We ran SOGGA on orthorhombic LuNi(010) surface [Pnma] (6.0 Å film) (remark: doubtful: it includes the strain energy of another functional's geometry) and found that its surface energy per unit area is 1.66 J m⁻².
When a Mn substitutional on Fe in cubic V2MoFe [Fm-3m] (1 in 8) is calculated with r²SCAN+rVV10, the substitution energy is -0.30 eV.
When monoclinic Pd2Au6Al(100) surface [C2/m] (21.1 Å film) is calculated with DFT-HSE06, the computed bandgap is 0.00 eV.
We ran r²SCAN+SOC on trigonal TaMoSi2C4(11-20) surface [P3m1] (7.8 Å film) and found that its mean density of states in a window of roughly ±0.2 eV centred on EF is 0.260 states/eV per atom.
When Ti6CuAlGa [P-6] is calculated with DFT-HSE06, the speed of sound (shear waves, polycrystal) is 3.806 km/s and the Debye temperature ΘD from the average sound velocity is 499.3 K.
When Bi substituting for Te (site 2 of 2) in BaSrAg2Te2F2 [P4mm] (1 in 8) is calculated with DFT-HSE06 (remark: doubtful), the net spin magnetisation per cell is 1 μ_B.
We ran HISS on tetragonal FeIrPt6(100) surface [I4/mmm] (7.7 Å film) (remark: doubtful) and found that its E_vac − EF is 5.31 eV.
When tetragonal Sc5Bi4Se [I4/mmm] is calculated with optPBE-vdW (remark: doubtful: it includes the strain energy of another functional's geometry), the enthalpy of formation is -0.87 eV atom⁻¹.
When a neutral Cr vacancy defect in trigonal Ba3NbCr2O9 [P-3m1] (30-atom cell) is calculated with DFT-r2SCAN, the average outward displacement of the defect's nearest neighbors is 0.213 Å and the largest displacement of a host atom is 0.315 Å.
We ran r²SCAN+SOC on tetragonal Ba3ZnN2O [P4/mmm] and found that its volume is 22.1 A^3/atom.
We ran PET-OMat-S (machine-learned potential) on tetragonal V7Ru(100) surface [I4/mmm] (4.2 Å film) and found that its surface energy per unit area is 2.59 J m⁻².
When an In substitutional on Ge in tetragonal germanium diselenide [I-42d] (1 in 16) is calculated with r²SCAN+D3(BJ), the substitution energy is 0.22 eV.